crystal, symmetry, functional, alloy formation enthalpy from the Pm3̄m parent compounds TiRu and TaRu [meV atom⁻¹]
tetragonal Ta-Ti-Ru compound TaTiRu₂, "P4/mmm, no. 123", SevenNet-0 (machine-learned potential), -9.229